HSE06 hybrid DFT gives the N_O–N_O pair in θ-aluminum(III) oxide in C2/m (charge +1, spin 1/2, on the O site with 3 Al at a mean 1.79 Å and the O site with 3 Al at a mean 1.79 Å, about C2h symmetry, nucleus: Al with 4 O at 1.75 to 1.80 Å, 4.56 Å from the atom with the most spin, mean of 4 alike) (remark: this charge is never the stable one; the isotropic part lacks core polarization) a ²⁷Al principal hyperfine constant Aii (smallest in magnitude) of 1.01 MHz, an intermediate-magnitude principal component of A(²⁷Al) of 1.09 MHz and a largest-magnitude principal value of the ²⁷Al hyperfine tensor of 2.06 MHz.